First-principles data

We ran ωB97M-V/SMD//B3LYP-D4 on the first transition state in the aqueous cleavage of the Ge-Ge bond of Ge(GeH3)2(OH)-GeH3 (a cluster model of germanium) by water (helped by NH3) (3 further explicit waters, etchant at 1 mol/L, associative path; at this point: Ge-O forms and H transfer) and found that its WBI of the Ge–Ge bond to the leaving group is 0.96, its IAO-derived charge of the germanium center is 0.44 e, its leaving-germanium IAO charge is 0.26 e and its Wiberg bond index (WBI) for the incipient Ge–O bond is 0.16.
We ran ωB97M-V/SMD//B3LYP-D4 on the second transition state in the aqueous cleavage of the Ge-Ge bond of GeH2(OH)-GeH3 (a cluster model of germanium) by F⁻ with NH4⁺ (3 further explicit waters, etchant at 1 mol/L, its parts already together, associative path; at this point: Ge-Ge breaks) and found that its WBI of the Ge–Ge bond to the leaving group is 0.17, its IAO-derived charge of the germanium center is 1.19 e and its leaving-germanium IAO charge is -0.35 e.
We ran ωB97M-V/SMD//B3LYP-D4 on the first transition state in the aqueous oxidation of the Ge-Ge bond of Ge(OH)3-GeH3 (a cluster model of germanium) by H2O2 with F⁻ (3 further explicit waters, etchant at 1 mol/L, its parts already together, multistep oxidation; at this point: Ge-O forms and H transfer) and found that its WBI of the Ge–Ge bond to the leaving group is 0.91, its IAO-derived charge of the germanium center is 1.32 e, its leaving-germanium IAO charge is 0.28 e and its Wiberg bond index (WBI) for the incipient Ge–O bond is 0.22.